We ran HSE06+rVV10 on r²SCAN+rVV10 geometries on one Li atom on free-standing monolayer 1T-HfSe2 with two Se vacancies, one in each face and as close as they can be (remark: not checked against measurements; the empty opening is metastable) and found that its barrier to pass through the sheet from where it lands is 1.35 eV.

We ran HSE06+rVV10 on r²SCAN+rVV10 geometries on one Mo atom on free-standing pristine graphene, at 2% biaxial tension (remark: not checked against measurements; assumes that the spin changes freely) and found that its barrier to pass through the sheet from where it lands is 6.69 eV.

We ran rev-vdW-DF2 on r²SCAN+rVV10 geometries on lone gold atom on a free-standing one-layer 1H-MoS2 membrane with a small pore of two neighbouring missing S columns (remark: not checked against measurements; leaving the opening costs more) and found that its barrier to pass through the sheet from where it lands is 2.35 eV.

We ran r²SCAN+rVV10 on one sodium atom on an unsupported hexagonal BN monolayer with a 21.8° tilt boundary of five- and seven-membered rings, with B-B bonds (remark: not checked against measurements) and found that its barrier to pass through the sheet from where it lands (from above) is 5.88 eV and its barrier to pass through the sheet from where it lands (from below) is 5.68 eV.

We ran r²SCAN+rVV10 on lone tungsten atom on a free-standing one-layer 1H-WS2 membrane with a small pore of two neighbouring missing S columns (remark: not checked against measurements; leaving the opening costs more) and found that its barrier to pass through the sheet from where it lands is 2.07 eV.

We ran r²SCAN+rVV10 on one Ti atom on free-standing monolayer 1H-MoS2 with two S vacancies, one in each face and as close as they can be, at 6% biaxial tension (remark: not checked against measurements; the saddle is unconfirmed; assumes that the spin changes freely; leaving the opening costs more) and found that its barrier to pass through the sheet from where it lands is 1.14 eV.

When single Ru atom on free-standing monolayer 1H-MoS2 with one S of the top layer substituted by O is calculated with HSE06+rVV10 on r²SCAN+rVV10 geometries (remark: not checked against measurements; assumes that the spin changes freely), the barrier to pass through the sheet from where it lands (from above) is 2.53 eV and the barrier to pass through the sheet from where it lands (from below) is 2.83 eV.

When one Fe atom on free-standing pristine graphene is calculated with r²SCAN+rVV10 (remark: not checked against measurements; assumes that the spin changes freely), the barrier to pass through the sheet from where it lands is 7.34 eV.

When one Sb atom on free-standing monolayer 1T-HfS2 with two S vacancies, one in each face and as close as they can be is calculated with r²SCAN+rVV10 (remark: not checked against measurements; may not be converged; leaving the opening costs more), the barrier to pass through the sheet from where it lands is 2.47 eV.

We ran rev-vdW-DF2 on r²SCAN+rVV10 geometries on one Cr atom on free-standing monolayer 1H-WS2 with two neighbouring S vacancies in the upper face (remark: not checked against measurements; assumes that the spin changes freely) and found that its barrier to pass through the sheet from where it lands (from above) is 2.85 eV and its barrier to pass through the sheet from where it lands (from below) is 1.57 eV.

When one Co atom on free-standing graphene with a six-atom hole (one ring) whose 6 rim atoms are replaced by O is calculated with rev-vdW-DF2 on r²SCAN+rVV10 geometries (remark: not checked against measurements; assumes that the spin changes freely), the barrier to pass through the sheet from where it lands is 0.82 eV.

We ran HSE06+rVV10 on r²SCAN+rVV10 geometries on one Fe atom on free-standing monolayer 1H-MoS2 with Nb in place of one Mo (remark: not checked against measurements; the path crosses beside the opening) and found that its barrier to pass through the sheet from where it lands is 3.08 eV.

We ran r²SCAN+rVV10 on Ir (single atom) / free-standing 1L h-BN with tetravacancy (1 N + 3 adjacent atoms missing) (remark: not checked against measurements; the atom falls into the opening, which then holds it; leaving the opening costs more) and found that its barrier to pass through the sheet from where it lands is 0.00 eV.

When one indium atom on an unsupported hexagonal BN monolayer with a 21.8° tilt boundary of five- and seven-membered rings, with N-N bonds is calculated with HSE06+rVV10 on r²SCAN+rVV10 geometries (remark: not checked against measurements; from below, a trap on the path costs more to leave), the barrier to pass through the sheet from where it lands (from above) is 4.06 eV and the barrier to pass through the sheet from where it lands (from below) is 4.14 eV.

We ran HSE06+rVV10 on r²SCAN+rVV10 geometries on single Pd atom on freestanding 1T-ZrS2 monolayer with two S vacancies at nearest sites on opposite faces (remark: not checked against measurements; the empty opening is metastable) and found that its barrier to pass through the sheet from where it lands is 1.06 eV.

We ran r²SCAN+rVV10 on lone manganese atom on a free-standing one-layer 1H-WS2 membrane with a small pore of two neighbouring missing S columns (remark: not checked against measurements; assumes that the spin changes freely) and found that its barrier to pass through the sheet from where it lands is 2.72 eV.